{"formula": "WSe3 (tungsten triselenide)", "sg": "P6/mmm, #191", "xc": "PW91", "remark": "doubtful: it includes the strain energy of another functional's geometry", "formation energy per atom [eV per atom]": 0.14}
{"formula": "Cd2SeSn2Te3", "sg": "Pmm2, #25", "xc": "rev-vdW-DF2", "volume per atom [Å³ per atom]": 28.9}